{"compound": "zinc lead fluoride ZnPbF₆", "space_group": "R3̄", "system": "(101̄0)-oriented surface, 7.6 Å thin film", "method": "hybrid DFT (HSE06)", "E_vac − E_VBM [eV]": 9.94}
{"compound": "intermetallic Sc₃NiZn₂", "space_group": "Cmmm", "system": "(100)-oriented surface, 11.6 Å thin film", "method": "hybrid DFT (HSE06)", "electron work function [eV]": 3.62}
{"compound": "cesium rubidium gold oxide Cs₃RbAu₄O₄", "space_group": "Imm2", "method": "MACE-MPA-0 (machine-learned potential)", "ΔHf [eV/atom]": -0.93}
{"compound": "intermetallic SrPtAl₆", "space_group": "P4/mmm", "system": "neutral platinum antisite on the aluminum site (Pt_Al) (5-fold site), 32-atom supercell, referenced to the pure elements", "method": "hybrid DFT (HSE06)", "remark": "doubtful: it includes the strain energy of another functional's geometry", "defect formation enthalpy ΔHf [eV]": -2.40}
{"compound": "yttrium tungsten carbide YWC₂", "space_group": "Pnma", "system": "(110)-oriented surface, 7.2 Å thin film", "method": "r²SCAN+D3(BJ)-ATM", "mean density of states in a window of roughly ±0.2 eV centred on EF [states/eV per atom]": 0.383}
{"compound": "intermetallic VCrIr₆", "space_group": "P6̄m2", "system": "neutral vanadium antisite on the iridium site (site 1 of 2), supercell size: 24 atoms", "method": "hybrid DFT (HSE06)", "mean density of states in a window of roughly ±0.4 eV centred on EF [states/eV per atom]": 0.492}
{"compound": "barium niobium oxide Ba₅Nb₄O₁₅", "space_group": "P3̄m1", "method": "MACE-MPA-0 (machine-learned potential)", "ΔHf [eV/atom]": -3.01}
{"compound": "Cr₂Te₂BrI", "space_group": "Pmm2", "system": "two-dimensional structure, layer count 1", "method": "HSE06+D3(BJ)", "net spin moment [μB per atom]": 1.01}